h-BN [P6₃/mmc, hexagonal], C_B-V_N pair, at the measured lattice, charge +1, spin 1/2, about C2v symmetry, nucleus: B with 3 N at 1.42 to 1.48 Å, 2.42 Å from the atom with the most spin, mean of 2 alike by DD-PBE0 on HSE06 geometries → isotropic ¹¹B hyperfine coupling constant 26.1 MHz, b(¹¹B) (A∥ = a + 2b) 3.09 MHz, ¹¹B nuclear quadrupole coupling eQV_zz/h 3.64 MHz, net unpaired spin inside the atomic Voronoi polyhedron 0.025 electrons